First-principles data

Task: estimate the HSE06 on r²SCAN+rVV10 geometries result for a freestanding (011)-oriented Hf0.5Zr0.5O2 thin film 8 cation layers thick, cut from the ferroelectric orthorhombic Pca2_1 phase (polar axis [001], Hf planes alternating with Zr planes, adsorbed F⁻ (positive face) and F on O sites (negative face), each at a coverage of 2 per 37 Å²) (remark: not checked against measurements; includes the effect of the field from its faces' net charge; the bare film is only metastable; it may have no barrier to the lower form; only metastable).
Answer: energy change from the bare film (per pair of charges put on the faces, taking up HF and giving off H2O, negative if favorable) -2.229 eV

Task: estimate the r²SCAN on r²SCAN+rVV10 geometries result for a slab model of the tetragonal HfO2 (001) surface (P42/nmc, free-standing, 6 cation layers) (indexed with a = 3.6 Å, b = 3.6 Å, c = 5.2 Å, coverage of 2 NH3 per 25 Å² on each surface) (remark: not checked against measurements; the bare film is only metastable; it may have no barrier to the lower form; only metastable).
Answer: energy change from the bare film (per NH3 taken up, negative if favorable) -0.737 eV